Calculated properties

## platinum at the Σ17 (530)[001] symmetric tilt boundary of bcc Mo, Γ = 1/0.87 atoms/nm²
r²SCAN results
remark: this method missed its lab check
lowest segregation energy, referenced to a substitutional site in bulk Mo (negative values favour segregation): -1.39 eV